Calculated properties

orthorhombic ScB12C2 (Imma)
functional: DFT (r2SCAN)
plasma energy: 1.68 eV
Fermi-surface rms average of v_F: 3.57 ×10⁵ m/s
ρλ: 65.2 ×10⁻¹⁶ Ω m²
smallest principal plasma frequency: 1.52 eV
maximum plasma energy ħω_p: 1.90 eV
ρλ product along the best axis: 55.7 ×10⁻¹⁶ Ω m²

tetragonal HfMnRhPt (I-4m2)
functional: DFT (r2SCAN)
shortest Hf–Pt distance: 2.76 Å
shortest Hf–Rh distance: 2.76 Å
shortest Mn–Rh distance: 2.76 Å

RbInZrF6 (P-31c)
functional: DFT (r2SCAN)
enthalpy of formation: -3.32 eV/atom

orthorhombic Ta3FeRu2 (Cmmm)
functional: DFT (r2SCAN)
average partial charge on tantalum by Bader partitioning: 1.05 e
average partial charge on iron by Bader partitioning: -0.53 e
average partial charge on ruthenium by Bader partitioning: -1.30 e